r2SCAN+rVV10 predicts that Cd₂SeTe (space group I-42d) has a density of 5.71 g/cc, a decomposition energy ΔEd (compound minus competing phases) of 7 meV atom⁻¹ and an energy of cohesion of 2.57 eV per atom.
DFT (PBEsol) predicts that OTiV₃ (space group P4/mmm) has a formation enthalpy of -1.09 eV per atom.
r2SCAN meta-GGA predicts that the (01-12) Be₁₅LiPd₂ surface (space group R-3m) has a surface energy σ of 2.16 J/m^2.
r2SCAN meta-GGA predicts that Al₃GaMgTc (space group P6₃22) has a formation enthalpy of -0.14 eV per atom.
r2SCAN+rVV10 predicts that BiGaTe (space group R-3m) has a formation enthalpy of -0.23 eV per atom.
HSE06, on the structure from r2SCAN+U predicts that CrO₁₂Sr₄V₃ (space group Cmmm) has a clamped-ion dielectric permittivity ε(∞) of 6.16.
r2SCAN+U gives Ac2Cu2O5 (space group Ima2) a cell volume per atom of 14.1 A^3/atom.
r2SCAN+rVV10 gives CuMgPtO4 (space group P2/m) a highest magnetic moment on any atom of 0.61 μB, a net magnetization of 0.00 T and a lowest energy among non-FM spin configurations, referenced to FM of -7.6 meV per magnetic atom.
PBEsol, with the gap widened to HSE06's predicts that As₂CdMgP₂Si₂ (space group P1) (carriers: holes) has an electronic dielectric constant with a scissor shift to the HSE06 band gap of 9.4 and an ε_static (Eg widened to the HSE06 value) of 11.8.
r2SCAN meta-GGA predicts that the (100) surface of SrW4C4 (space group I4/m) has a surface energy σ of 2.00 J/m^2.
r2SCAN+DMFT at 600 K, paramagnetic, with an assumed rate for phonons gives Cu₂O₁₅V₆ (space group P-1) a dc resistivity ρ at T = 600 K (DMFT) of 1300 μΩ-cm.
r2SCAN+rVV10 gives Sb2Te (space group P-3m1) a formation enthalpy of 0.02 eV per atom.
HSE06 hybrid DFT predicts that Li₂Mg₃S₆Sn (space group C2/m) has a calculated minimum direct band gap of 2.24 eV.
G0W0@r2SCAN (with r2SCAN's spin-orbit coupling added) predicts that BeTe₂Zn (space group P-4m2) has a calculated lowest direct G₀W₀ quasiparticle gap including SOC of 2.98 eV and a calculated difference between the direct and fundamental band gaps (G0W0+SOC) of 0.26 eV.
r2SCAN+U predicts that the (0001) surface of FeCr3O6 (space group R3) has a surface energy σ of 1.55 J/m^2.
DFT (PBEsol) predicts that the (11-21) BeGeHf surface (space group P-6m2) has a surface energy σ of 2.26 J/m^2.
r2SCAN meta-GGA gives Al₂AuKSeTe₃ (space group I4₁/acd) an elastic shear modulus of 10 GPa and a Young's modulus of 27 GPa.
HSE06 hybrid DFT gives As₂Mg₅Sb₂Zn (space group P3m1) a calculated electronic band gap of 0.65 eV.
r2SCAN meta-GGA gives Y2Se3 (space group Immm) (no spin) a formation enthalpy of -2.19 eV per atom.
r2SCAN meta-GGA predicts that Ca7ZrIrZn (space group Cmcm) has a cell volume per atom of 34.5 A^3/atom.
r2SCAN meta-GGA predicts that InO₆SbSn (space group P4₂nm) has a net magnetization of 0.00 μB per atom.
G0W0@r2SCAN predicts that Al₃Bi₂Mg₆SbTe₆ (space group P31m) (start: r²SCAN, carriers: holes) (remark: or more) has a maximum directional hole effective mass (G₀W₀) of 50 m₀.
r2SCAN+rVV10 predicts that the (001) Ga₂LiSbTe₂ surface (space group I-4m2) has a surface energy σ of 0.45 J/m^2.
r2SCAN, Reuss's bound at 300 K gives KErO2 (space group R-3m) a r2SCAN Reuss-averaged bulk modulus at 300 K of 87.8 GPa.
Boltzmann equation in PET-MAD, on a structure that the potential relaxed and DFT didn't gives Al₄As₄SeZn (space group R3m) (temperature: 300) a MLIP-BTE fraction of phonon thermal conductivity arising from intermode tunneling at 300 K of 0.61 %, a four-phonon scattering fraction for heat-carrying phonons at 300 K (BTE, MLIP) of 11.7 %, a phonon mean free path at 50% cumulative lattice thermal conductivity at 300 K (BTE, machine-learning potential) of 129.2 nm, an aa component of the lattice thermal conductivity tensor at 300 K (phonon Boltzmann equation, ML interatomic potential) of 27.59 W m⁻¹ K⁻¹, a b-axis lattice thermal conductivity at 300 K (machine-learned interatomic potential, phonon BTE) of 27.59 W m⁻¹ K⁻¹ and a phonon thermal conductivity along the c axis at 300 K from the BTE with an ML potential of 16.02 W m⁻¹ K⁻¹.
HSE06 hybrid DFT gives AsO₇Sm₃ (space group P2₁/c) (remark: 4f levels left out) a calculated electronic band gap of 4.25 eV.
anisotropic Eliashberg theory in r2SCAN gives C₅Ti₄V (space group C2/m) an anisotropic Migdal–Eliashberg critical temperature Tc (r²SCAN, SOC-corrected where applicable) of 0.7 K.
r2SCAN meta-GGA gives B₄SZr₃ (space group P-6m2) a cell volume per atom of 12.0 A^3/atom.
r2SCAN+rVV10 gives the (11-20) surface of TiSeS (space group R3m) a surface energy σ of 0.93 J/m^2.
r2SCAN meta-GGA predicts that the (100) AlNb₆Ta surface (space group Pm-3) has a surface energy σ of 2.39 J/m^2.
Boltzmann equation in PET-MAD, on a structure that the potential relaxed and DFT didn't predicts that BiHgMg₂Na₇O₁₂Te (space group P2) (temperature: 300) has a MLIP-BTE fraction of phonon thermal conductivity arising from intermode tunneling at 300 K of 23.72 %, a four-phonon scattering fraction for heat-carrying phonons at 300 K (BTE, MLIP) of 10.7 %, a phonon mean free path at 50% cumulative lattice thermal conductivity at 300 K (BTE, machine-learning potential) of 12.9 nm, an aa component of the lattice thermal conductivity tensor at 300 K (phonon Boltzmann equation, ML interatomic potential) of 2.30 W m⁻¹ K⁻¹, a b-axis lattice thermal conductivity at 300 K (machine-learned interatomic potential, phonon BTE) of 1.56 W m⁻¹ K⁻¹ and a phonon thermal conductivity along the c axis at 300 K from the BTE with an ML potential of 1.70 W m⁻¹ K⁻¹.
r2SCAN meta-GGA predicts that HfGeBr4Cl2 (space group P1) has a compression modulus of 9 GPa.